Calculated properties

Q: What does a learned potential, on a structure that the potential relaxed and DFT didn't give for TaCu₃ (P4/nmm, tetragonal)?
A: The MLIP-relaxed volume (no DFT relaxation) is 13.31 A^3/atom, the MLIP formation energy (MLIP-relaxed structure, no DFT relaxation) is 0.056 eV atom⁻¹ and the MLP-predicted formation energy with respect to competing phases for a structure relaxed by the MLP only, without DFT is 56 meV per atom.

Q: What does a learned potential, on a structure that the potential relaxed and DFT didn't give for Sc3SiO (Pm-3m)?
A: The MLIP-relaxed volume (no DFT relaxation) is 15.74 A^3/atom, the MLIP formation energy (MLIP-relaxed structure, no DFT relaxation) is -1.538 eV atom⁻¹ and the MLP-predicted formation energy with respect to competing phases for a structure relaxed by the MLP only, without DFT is 204 meV per atom.

Task: estimate the a learned potential, on a structure that the potential relaxed and DFT didn't result for Cs3TaTe4 (I-43m).
Answer: MLIP-relaxed volume (no DFT relaxation) 45.78 A^3/atom, MLIP formation energy (MLIP-relaxed structure, no DFT relaxation) -0.941 eV atom⁻¹ and MLP-predicted formation energy with respect to competing phases for a structure relaxed by the MLP only, without DFT 61 meV per atom

Q: What does a learned potential, on a structure that the potential relaxed and DFT didn't give for MgTaN₂ (P4/nmm, tetragonal)?
A: The MLIP-relaxed volume (no DFT relaxation) is 10.34 A^3/atom, the MLIP formation energy (MLIP-relaxed structure, no DFT relaxation) is -1.151 eV atom⁻¹ and the MLP-predicted formation energy with respect to competing phases for a structure relaxed by the MLP only, without DFT is 134 meV per atom.

Task: estimate the a learned potential, on a structure that the potential relaxed and DFT didn't result for HfW₈Bi (P4/nmm, tetragonal).
Answer: MLIP-relaxed volume (no DFT relaxation) 17.90 A^3/atom, MLIP formation energy (MLIP-relaxed structure, no DFT relaxation) -0.012 eV atom⁻¹ and MLP-predicted formation energy with respect to competing phases for a structure relaxed by the MLP only, without DFT 52 meV per atom

Q: What does a learned potential, on a structure that the potential relaxed and DFT didn't give for CaZn₃ON₂ (P6₃mc, hexagonal)?
A: The MLIP-relaxed volume (no DFT relaxation) is 12.35 A^3/atom, the MLIP formation energy (MLIP-relaxed structure, no DFT relaxation) is -0.813 eV atom⁻¹ and the MLP-predicted formation energy with respect to competing phases for a structure relaxed by the MLP only, without DFT is 146 meV per atom.

Task: estimate the a learned potential, on a structure that the potential relaxed and DFT didn't result for TiTaW₂C₄ (R3̄m, rhombohedral).
Answer: MLIP-relaxed volume (no DFT relaxation) 10.36 A^3/atom, MLIP formation energy (MLIP-relaxed structure, no DFT relaxation) -0.354 eV atom⁻¹ and MLP-predicted formation energy with respect to competing phases for a structure relaxed by the MLP only, without DFT 188 meV per atom

Q: What does a learned potential, on a structure that the potential relaxed and DFT didn't give for NaGa₂Ge₂ (P3̄m1, trigonal)?
A: The MLIP-relaxed volume (no DFT relaxation) is 22.14 A^3/atom, the MLIP formation energy (MLIP-relaxed structure, no DFT relaxation) is -0.032 eV atom⁻¹ and the MLP-predicted formation energy with respect to competing phases for a structure relaxed by the MLP only, without DFT is 101 meV per atom.

Q: What does a learned potential, on a structure that the potential relaxed and DFT didn't give for Be₂Zn (P6₃/mmc, hexagonal)?
A: The MLIP-relaxed volume (no DFT relaxation) is 9.98 A^3/atom, the MLIP formation energy (MLIP-relaxed structure, no DFT relaxation) is 0.077 eV atom⁻¹ and the MLP-predicted formation energy with respect to competing phases for a structure relaxed by the MLP only, without DFT is 77 meV per atom.

Task: estimate the a learned potential, on a structure that the potential relaxed and DFT didn't result for Sn₄Ge₁₃ (C2, monoclinic).
Answer: MLIP-relaxed volume (no DFT relaxation) 26.05 A^3/atom, MLIP formation energy (MLIP-relaxed structure, no DFT relaxation) 0.177 eV atom⁻¹ and MLP-predicted formation energy with respect to competing phases for a structure relaxed by the MLP only, without DFT 177 meV per atom

Q: What does a learned potential, on a structure that the potential relaxed and DFT didn't give for Pr₃HfAs₂F₇ (P2₁/m, monoclinic)?
A: The MLIP-relaxed volume (no DFT relaxation) is 15.61 A^3/atom, the MLIP formation energy (MLIP-relaxed structure, no DFT relaxation) is -3.451 eV atom⁻¹ and the MLP-predicted formation energy with respect to competing phases for a structure relaxed by the MLP only, without DFT is 71 meV per atom.

Task: estimate the a learned potential, on a structure that the potential relaxed and DFT didn't result for Cu₃Be₂Ga (P3̄m1, trigonal).
Answer: MLIP-relaxed volume (no DFT relaxation) 10.90 A^3/atom, MLIP formation energy (MLIP-relaxed structure, no DFT relaxation) -0.049 eV atom⁻¹ and MLP-predicted formation energy with respect to competing phases for a structure relaxed by the MLP only, without DFT 75 meV per atom

Task: estimate the a learned potential, on a structure that the potential relaxed and DFT didn't result for Zr₄RuRh₃AgSb₄ (P4̄3m, cubic).
Answer: MLIP-relaxed volume (no DFT relaxation) 19.61 A^3/atom, MLIP formation energy (MLIP-relaxed structure, no DFT relaxation) -0.824 eV atom⁻¹ and MLP-predicted formation energy with respect to competing phases for a structure relaxed by the MLP only, without DFT 103 meV per atom

Task: estimate the a learned potential, on a structure that the potential relaxed and DFT didn't result for B₅CN₄ (C2/m, monoclinic).
Answer: MLIP-relaxed volume (no DFT relaxation) 8.85 A^3/atom, MLIP formation energy (MLIP-relaxed structure, no DFT relaxation) -0.951 eV atom⁻¹ and MLP-predicted formation energy with respect to competing phases for a structure relaxed by the MLP only, without DFT 132 meV per atom

Task: estimate the a learned potential, on a structure that the potential relaxed and DFT didn't result for SrNH₃Te (Cmc2₁, orthorhombic).
Answer: MLIP-relaxed volume (no DFT relaxation) 17.90 A^3/atom, MLIP formation energy (MLIP-relaxed structure, no DFT relaxation) -0.817 eV atom⁻¹ and MLP-predicted formation energy with respect to competing phases for a structure relaxed by the MLP only, without DFT 63 meV per atom

Q: What does a learned potential, on a structure that the potential relaxed and DFT didn't give for Sr₃AuSi₃ (C2/m, monoclinic)?
A: The MLIP-relaxed volume (no DFT relaxation) is 25.93 A^3/atom, the MLIP formation energy (MLIP-relaxed structure, no DFT relaxation) is -0.573 eV atom⁻¹ and the MLP-predicted formation energy with respect to competing phases for a structure relaxed by the MLP only, without DFT is 11 meV per atom.